When AsP3 (Cm) is calculated with PBE+D3(BJ), the average distance from P to its 3 nearest neighbors is 2.286 Å and the average distance from As to its 3 nearest neighbors is 2.369 Å.

We ran PBEsol on AsP3Nb4O16 (P1) and found that its average distance from P to its 3 nearest neighbors is 1.704 Å.

We ran PBE on Sb2AsPF (C2/m) and found that its average distance from P to its 3 nearest neighbors is 2.626 Å.